First-principles data

* barium strontium magnesium sulfide Ba2SrMgS4 [P2/m]: r2SCAN mean distance from the Mg site to its 6 nearest neighbours 2.845 Å
* TiW2Mo4Al intermetallic [R3m], uniaxially strained by -2% along [0001]: r2SCAN lattice constant a 4.492 Å, lattice constant c 42.53 Å, density 11.08 g/cm³, mean distance to the nearest neighbour 2.643 Å, shortest distance from Mo to its first shell of neighbours 2.614 Å, longest distance from Mo to its first shell of neighbours 3.189 Å
* Mg2Ge3ZnO6 [Pm]: HSE06+BSE binding energy of the lowest direct exciton 0.531 eV, energy of the lowest bright exciton 2.070 eV, onset of strong absorption (10 per μm) 1.965 eV
* gold tin antimonide AuSnSb [F-43m]: PBEsol (remark: doubtful) density of states within about 0.2 eV of the Fermi level 0.344 states/eV per atom
* MgPtNiIn [F-43m], at 8 GPa: WC density of states within about 0.2 eV of the Fermi level 0.488 states/eV per atom, mean Fermi velocity 6.907 10⁵ m/s
* Co8Ga [I4/mmm]: PBEsol+DMFT largest lasting moment of a d shell in the paramagnet 0.814 μB, largest instantaneous moment of a d shell 1.615 μB, mass enhancement of the quasiparticles 2.312
* AlAsSiS [P3m1], -1% (0001) biaxial strain: optB88-vdW calculated band gap 1.3 eV
* La2SeO5 [Aem2]: rVV10 volume 17 Å³/atom